Simulation summary

Compound & Space group & System & Method & Remark & Strain energy [meV per atom] & Average in-plane stress (tensile positive) [GPa] \\
\hline
trigonal RbCaSbI$_6$ & P312 & +1.5% biaxial strain in the (0001) plane & LDA & doubtful: it relaxed to a cell whose proportions differ from the given one's by over 8% & 1.596 & 0.412 \\
rhombohedral ZnAlAsSe & R3m & -1% biaxial strain in the (0001) plane & PBEsol+D3 & - & 2.116 & -1.542 \\